Formula; System; Theory; Remark; Gallium-71 quadrupolar coupling C_Q [MHz]
low-density non-crystalline InGaZnO4 (mass density 5.24 g/cm³); "Ga atom (bonded to 4 O; 3.38 Å from the defect) at interstitial H (charge +1; as a hydroxyl; nearest metals In at 2.8 Å, Zn at 2.9 Å, In at 3.0 Å, Zn at 3.0 Å and In at 3.1 Å)"; HSE06 on r2SCAN geometries; "such values missed their lab check; a learned potential made the glass; includes a lasting rearrangement of the glass"; 18.3